Simulation summary

Within HISS, orthorhombic Hf2CoP [#38] is found to have a computed band gap of 0.00 eV. Within DFT (PBEsol), tetragonal LiPbAs [#129] is found to have a computed band gap of 0.00 eV. Within DFT (LDA), half-Heusler LiCdSb is found to have a computed band gap of 0.37 eV. Within DFT (r2SCAN), tetragonal CoAl4 [#139] is found to have a computed band gap of 0.00 eV. orthorhombic ordered CSi0.5Ge1.5 [#44] was studied in hybrid DFT (HSE06), where its computed band gap equals 0.00 eV. Within hybrid DFT (HSE06), NbAuAl2 [P4/mmm] (+2% biaxial strain in the (100) plane) is found to have a computed band gap of 0.00 eV. Within hybrid DFT (HSE06), hexagonal CuHfSn [#186] (on the lattice of CuTiSn) is found to have a computed band gap of 0.00 eV. Within hybrid DFT (HSE06), monoclinic KLa2NbO6 [#12] is found to have a computed band gap of 5.31 eV. Within hybrid DFT (HSE06), tetragonal ScRuCoP2 [#119] is found to have a computed band gap of 0.00 eV. Within evGW@r²SCAN, monoclinic Rb2YScSe4 [#10] is found to have a computed band gap of 3.82 eV. orthorhombic ordered Mo0.5W1.5Ta [#35] was studied in HISS+SOC, where its computed band gap equals 0.00 eV. Within hybrid DFT (HSE06), rhombohedral Al7P5As2 [#160] is found to have a computed band gap of 1.93 eV. tetragonal AgCuAl2S4 [#121] (on the lattice of AgCuAl2Se4) was studied in r²SCAN+rVV10, where its computed band gap equals 1.11 eV. monoclinic ordered CrAl0.5Ga0.5S3 [#8] was studied in PBEsol+DMFT, where its computed band gap equals 1.44 eV. Within DFT (r2SCAN), hexagonal Zr5Zn [#189] (+0.75% shear strain between [1-100] and [11-20]) is found to have a computed band gap of 0.00 eV. Within SG4, orthorhombic Mg2La3Zn [#65] is found to have a computed band gap of 0.00 eV. CsCl-type CoSi [Pm-3m] (-0.5% uniaxial strain along [001]) was studied in HSE12s, where its computed band gap equals 0.00 eV. cubic Ru (elemental ruthenium) [#223] was studied in PBEsol+DMFT, where its computed band gap equals 0.00 eV. In the lab, Ru (phase not stated) shows a band gap of 0 eV (a metal, no gap). Within DFT (LDA), monoclinic HfPbSi2CGe3 [#8] is found to have a computed band gap of 0.00 eV. YNiSb [F-43m] (-3.6% biaxial strain in the (001) plane, other dimensions held) was studied in DFT (LDA), where its computed band gap equals 0.25 eV. Within HISS, trigonal InAl2P2N [#156] is found to have a computed band gap of 1.24 eV. orthorhombic Ta2Fe2Ir3Rh [#69] was studied in hybrid DFT (HSE06), where its computed band gap equals 0.00 eV. trigonal AlBNP [#156] was studied in HSE12s, where its computed band gap equals 2.08 eV. orthorhombic CsRb2MgI5 [#71] was studied in PBE0, where its computed band gap equals 4.62 eV. CsScS2O8 [P-3m1] (on the lattice of RbScS2O8) was studied in PBE0-1/3+SOC, where its computed band gap equals 7.96 eV. Within HSE06+D3(BJ), rhombohedral Sr2CuZn [#160] (on the lattice of Ba2CuZn) is found to have a computed band gap of 0.00 eV. monoclinic Nb2Ag [#12] was studied in r²SCAN+SOC, where its computed band gap equals 0.00 eV. Within hybrid DFT (HSE06), rhombohedral HfZn3Ga3 [#166] is found to have a computed band gap of 0.00 eV. post-perovskite magnesium metasilicate (+1% uniaxial strain along [010]) was studied in SCAN+rVV10, where its computed band gap equals 5.95 eV. Measurements on unstrained MgSiO3 (enstatite, Pbca) find a band gap of 8.8 eV (300 K, normal-incidence specular reflectance). Ca2CdO3 [Immm] was studied in hybrid DFT (HSE06), where its computed band gap equals 3.54 eV. orthorhombic MoAl [#51] was studied in hybrid DFT (HSE06), where its computed band gap equals 0.00 eV. Within hybrid DFT (HSE06), rhombohedral In2Se (diindium selenide) [#166] (on the lattice of In2S) is found to have a computed band gap of 0.00 eV.